Q: What does DFT (PBEsol) give for InGa3PSb3 (#6)?
A: The mean bond length at the Ga site for 4-fold coordination is 2.599 Å and the mean bond length at the In site for 4-fold coordination is 2.707 Å.

Q: What does DFT (PBE) give for a selenium-for-phosphorus substitution (Se_{P}) in Ga4AsPSb2 (#6) (1-in-4 replacement)?
A: The substitutional energy is 0.18 eV.